Computed values

rhombohedral Mn3SnN (R-3m, no. 166) (at 4 GPa) was studied in GGA-PBE, where its lattice constant a equals 5.494 angstrom, its c lattice constant equals 6.988 angstrom, its D_calc equals 8.113 g/cm³, its nearest-neighbor distance averaged over all atoms equals 2.124 angstrom, its min. N–1NN distance equals 1.968 angstrom and its maximum distance from N to its first-shell neighbors equals 1.968 angstrom.
tetragonal InMn2AlSn2 (P4mm, no. 99) (no spin) was studied in GGA-PBE, where its lattice constant a equals 4.293 angstrom, its c lattice constant equals 6.080 angstrom, its D_calc equals 7.249 g/cm³ and its nearest-neighbor distance averaged over all atoms equals 2.639 angstrom.